[HSE06] ordered Zr0.8Ti0.2C (No. 166): N(E) within ~0.4 eV of EF = 0.110 states/eV per atom
[r2SCAN] AlBBaF2O3 (No. 176), neutral fluorine monovacancy, 48-atom supercell, referenced to the pure elements: defect formation enthalpy ΔHf = 6.8 eV
[r2SCAN] GePt4Sb3Sr2 (No. 115): N(E) within ~0.4 eV of EF = 0.451 states/eV per atom
[SevenNet-l3i5 (machine-learned potential)] Mo2NbW3 (No. 74): G_Hill = 65.83 GPa, VRH-averaged elastic modulus E = 182.6 GPa, Poisson's ratio from the Hill-averaged bulk and shear moduli = 0.387, vL (polycrystal) = 5.019 km/s, polycrystalline transverse sound velocity = 2.158 km/s, elastic Debye temperature θD = 285.9 K